1. beta-Ga$_{2}$O$_{3}$ (C2/m, No. 12), (Li$_{Ga}$–Vac$_{O}$) defect complex, charge +2, spin 1, on the Ga site with 4 O at a mean 1.84 Å and the O site with 3 Ga at a mean 1.91 Å, about Cs symmetry, nucleus: Li with 3 O at 1.76 to 1.84 Å, part of the defect, 1.84 Å from the atom with the most spin: DD-PBE0 on HSE06 geometries a$_{iso}$(⁷Li) -4.84 MHz, anisotropic ⁷Li hyperfine constant b (A∥ = a + 2b) 1.91 MHz, C$_{Q}$(⁷Li) -0.40 MHz, net spin within the atom's Voronoi cell -0.006 electrons
2. rock-salt MgO, (Ga$_{Mg}$–Li$_{Mg}$) defect complex, charge -1, spin 1/2, about C2v symmetry, nucleus: Li with 6 O at 2.10 to 2.21 Å, part of the defect, 2.9 Å from the atom with the most spin: HSE06 hybrid DFT (remark: this charge is never the stable one) a$_{iso}$(⁷Li) 0.85 MHz, anisotropic ⁷Li hyperfine constant b (A∥ = a + 2b) 0.54 MHz, C$_{Q}$(⁷Li) -0.04 MHz, net spin within the atom's Voronoi cell 0.001 electrons
3. monoclinic HfO2 (P21/c), Mg on Hf's site next to interstitial Li, charge 0, spin 1/2, about C1 symmetry, nucleus: Li with 5 O at 1.85 to 2.18 Å, 1 Mg at 2.35 Å and 2 Hf at 2.74 to 2.78 Å, part of the defect, 2.18 Å from the atom with the most spin: HSE06 hybrid DFT (remark: this charge is never the stable one) a$_{iso}$(⁷Li) -3.37 MHz, anisotropic ⁷Li hyperfine constant b (A∥ = a + 2b) 2.59 MHz, C$_{Q}$(⁷Li) 0.13 MHz, net spin within the atom's Voronoi cell 0.002 electrons, p-projected spin magnetization within the atom's PAW sphere -0.001 electrons
4. α-quartz SiO$_{2}$ (P3$_{2}$21, No. 154), (C$_{Si}$–Li$_{i}$) defect complex, charge 0, spin 1/2, about C1 symmetry, nucleus: Li with 4 O at 1.70 to 2.26 Å, part of the defect, 2.87 Å from the atom with the most spin: DD-PBE0 on HSE06 geometries a$_{iso}$(⁷Li) 6.56 MHz, anisotropic ⁷Li hyperfine constant b (A∥ = a + 2b) 1.08 MHz, C$_{Q}$(⁷Li) 0.28 MHz, net spin within the atom's Voronoi cell 0.009 electrons
5. wurtzite AlN (P63mc), Li on Al's site next to S on N's site, charge +2, spin 3/2, about C3v symmetry, nucleus: Li with 4 N at 2.05 to 2.19 Å, 1 S at 2.30 Å and 3 Al at 2.58 Å, part of the defect, 2.05 Å from the atom with the most spin: DD-PBE0 on HSE06 geometries (remark: the ground state is unsure) a$_{iso}$(⁷Li) 9.02 MHz, anisotropic ⁷Li hyperfine constant b (A∥ = a + 2b) -1.78 MHz, C$_{Q}$(⁷Li) 0.03 MHz, net spin within the atom's Voronoi cell 0.100 electrons
6. wurtzite GaN, (Li$_{Ga}$–O$_{N}$) defect complex, charge +1, spin 1, about C1 symmetry, nucleus: Li with 1 O at 1.91 Å and 3 N at 1.94 to 2.31 Å, part of the defect, 2.23 Å from the atom with the most spin: HSE06 hybrid DFT a$_{iso}$(⁷Li) -2.17 MHz, anisotropic ⁷Li hyperfine constant b (A∥ = a + 2b) -1.52 MHz, C$_{Q}$(⁷Li) 0.32 MHz, EFG asymmetry parameter η 0.52, net spin within the atom's Voronoi cell 0.067 electrons, p-projected spin magnetization within the atom's PAW sphere 0.007 electrons
7. indium gallium zinc oxide InGaZnO$_{4}$ (P2/m, No. 10), (Al$_{Zn}$–Li$_{Zn}$) defect complex, Ga and Zn ordered in rows, charge +1, spin 1/2, about C1 symmetry, nucleus: Li with 4 O at 1.92 to 2.04 Å, part of the defect, 2.01 Å from the atom with the most spin: DD-PBE0 on HSE06 geometries a$_{iso}$(⁷Li) -3.16 MHz, anisotropic ⁷Li hyperfine constant b (A∥ = a + 2b) 2.63 MHz, C$_{Q}$(⁷Li) -0.14 MHz, net spin within the atom's Voronoi cell -0.004 electrons